## matlockite-type BiOI, +1.6% (001) biaxial strain, out-of-plane dimension fixed
r²SCAN+D3(BJ) results
energy relative to the unstrained cell: 5.390 meV/atom
mean in-plane stress, positive in tension: 2.269 GPa

## tetragonal Na₂HgI₄ in #82, +2% equibiaxial strain in (001)
r2SCAN meta-GGA results
mean electron mass: 0.55 electron masses

## tetragonal TiNbN₂ in #123
WC results
volume: 10.1 Å³ per atom

## tetragonal Mn₃Cu₃ZnAl₅ in #99
PET-OMat-S (machine-learned potential) results
elastic constant C44: 99.98 GPa

## AuZn3SbO6 in R-3c
DFT (PBEsol) results
volume: 12.5 Å³ per atom

## trigonal K₃YV₂O₈ in #164
r2SCAN meta-GGA results
net moment: 0.00 μB per atom

## corundum-type Ti₂O₃ in #167, under uniaxial strain of -0.5% in the [112̄0] direction
PET-OMat-S (machine-learned potential) results
energy relative to the unstrained cell: 0.127 meV/atom
uniaxial stress, positive in tension: -0.871 GPa

## Mg2LaPd9 in R-3m, on the lattice of Mg2LaNi9
DFT (PBEsol) results
mean distance to the nearest neighbour: 2.465 Å
mean distance from the Pd site to its first shell of neighbours: 2.427 Å